Within r2SCAN+U, Ni₇O₂₄P₆ (P-1) is found to have a computed bandgap energy of 0.00 eV.

half-Heusler NbRuSb (F-43m) was studied in HSE06, where its computed bandgap energy equals 1.02 eV.